Computed values

GaN, Fe–S defect pair (Fe_Ga–S_N), charge 0, spin 2, about Cs symmetry, nucleus: Ga with 4 N at 1.95 to 1.96 Å, 4.76 Å from the atom with the most spin by r2SCAN on HSE06 geometries → ⁶⁹Ga quadrupolar coupling constant CQ 2.25 MHz, Voronoi spin population of the atom 0.007 electrons